| Formula | Case | Method | Remark | Sole stable charge state within the Si₀.₅Ge₀.₅ band gap [e] |
|---|---|---|---|---|
| regular Si-Si bond with added H and OH near the interface of SiO2 on Si0.5Ge0.5(001) strained to Si | Si₀.₅Ge₀.₅ side of interface 1, d = 1.6 Å | r²SCAN | one site in one model; shallow levels aren't counted; a lower structure may be missing; its depth differs with its charge | 0.00 |